Simulation summary

| crystal | space group | case | theory | remark | γ_surf [J/m^2] |
|---|---|---|---|---|---|
| SnCuPd4 | C2/m, monoclinic | (100)-oriented surface, d_slab = 9.0 Å | r2SCAN+SOC | doubtful: it includes the strain energy of another functional's geometry | 1.27 |
| TaZrN3 | Pnma, orthorhombic | (100)-oriented surface, d_slab = 5.7 Å | DFT (LDA) | doubtful: it includes the strain energy of another functional's geometry | 1.58 |
| AuSrAs | I41md, tetragonal | (110)-oriented surface, d_slab = 6.2 Å | DFT (LDA) | doubtful: it includes the strain energy of another functional's geometry | 0.73 |
| Tl2Te3 | C2/c | (010) surface, 9.7 Å film | MACE-MPA-0 (machine-learned potential) | - | 0.14 |
| Ga2Pt2Ba | P4/nmm, tetragonal | (100)-oriented surface, d_slab = 8.9 Å | r2SCAN+D3(BJ)+SOC | - | 1.05 |
| InMg5 | R32, rhombohedral | (10-10)-oriented surface, d_slab = 6.3 Å | hybrid DFT (HSE06) | doubtful: it includes the strain energy of another functional's geometry | 0.73 |
| In2Ba3O4S2 | I4/mmm, tetragonal | (101)-oriented surface, d_slab = 4.2 Å | DFT-PBEsol | - | 0.74 |
| Al2Zr3 | P42/mnm, tetragonal | (100)-oriented surface, d_slab = 7.6 Å | vdW-DF2 | doubtful: it includes the strain energy of another functional's geometry | 1.62 |
| AlZnNi4Hf2 | P-3m1, trigonal | (10-10)-oriented surface, d_slab = 10.5 Å | DFT (LDA) | doubtful: it includes the strain energy of another functional's geometry | 3.06 |
| La3AuGa2 | P4/mmm | (110) surface, 10.6 Å film | PET-MAD-S 1.6 (machine-learned potential) | - | 0.81 |
| ZnNiHfMg | F-43m, cubic | (110)-oriented surface, d_slab = 11.1 Å | DFT (LDA) | doubtful: it includes the strain energy of another functional's geometry | 1.73 |
| SnZrO4 | C2/c, monoclinic | (001)-oriented surface, d_slab = 7.6 Å | SevenNet-0 (machine-learned potential) | - | 1.00 |